DFT (r2SCAN) gives Cs2Rh2AuBi2 (space group I4/mmm) an rms electron velocity at the Fermi level of 5.51 10⁵ m/s and an intermediate-to-minimum plasma frequency ratio of 2.0.

r2SCAN with independent particles and HSE06's gap, where absorption reaches 1 per μm predicts that Ga2Te3 (space group No. 9) (remark: by direct transitions alone, 0.37 eV above the indirect gap) has an optical absorption edge taken at α = 1 μm⁻¹ of 1.73 eV.

DFT (r2SCAN) predicts that K2MgPd2 (space group P4/nmm) has a ΔH_f of -0.22 eV/atom.

DFT (r2SCAN) gives Nb5Se2S2 (space group C2/m) a total magnetic moment per atom of 0.00 μB per atom.

DFT (r2SCAN) gives K3B6O10Br (space group No. 160) a ρ of 2.68 g cm⁻³, a decomposition energy ΔE_d (compound minus competing phases) of -12 meV per atom and an energy of cohesion of 6.01 eV/atom.

r2SCAN+U, at 0 K, by one route predicts that WO3 (space group No. 46) has a spontaneous polarization of 58.7 μC/cm2.

GW (G0W0@r2SCAN) gives PdBrCl (space group No. 4) a calculated energy band gap of 1.69 eV.

DFT (r2SCAN) gives RuWY2B4 (space group No. 31) a calculated energy band gap of 0.00 eV.

r2SCAN+rVV10 gives AlOBr (space group No. 45) a cell volume per atom of 19.9 Å3/atom.

r2SCAN, for the best-conducting or the mean polarisation predicts that RhCaSi (space group No. 62) has a lowest plasmon energy ħω_p (highest-conductivity or averaged polarization) of 15.68 eV.

G0W0 with the Bethe-Salpeter equation (from r2SCAN) predicts that Cs3BAs2 (space group No. 15) (remark: estimated for the indirect exciton, with the direct one at 2.45 eV) has a calculated optical band gap (G0W0-BSE) of 2.31 eV. Measurements on Cs3BAs2 (monoclinic) find a band gap of 1.8 eV (single crystal).

an optimally tuned hybrid with spin-orbit coupling predicts that Zn2K2O3 (space group No. 14) has a calculated energy band gap of 4.19 eV.